Calculated properties

At the r2SCAN level, TaV₅C₃ (C2/m, monoclinic) shows a calculated energy gap of 0.00 eV.
According to HSE06, Cs₂LiTaO₄ (Cmc2₁, orthorhombic) has a calculated energy gap of 5.68 eV.
According to rev-vdW-DF2, Zr₂SiAsSe₂ (P4̄m2, tetragonal) has a calculated energy gap of 0.00 eV.
In the lab, SiC (α, P63mc) shows a band gap of 3.1 eV (0 K). According to DD-RSH-CAM, SiC (Pbca) has a calculated energy gap of 3.84 eV.